Within DFT (r2SCAN), Ga1 In1 Ni1 O6 Sc1 (R3) is found to have an E_form of -2.11 eV per atom.